First-principles data

Within r²SCAN, gallium sesquiselenide (space group #109) (+2.4% (001) biaxial strain) is found to have a strain normal to the (001) plane of -1.116 %.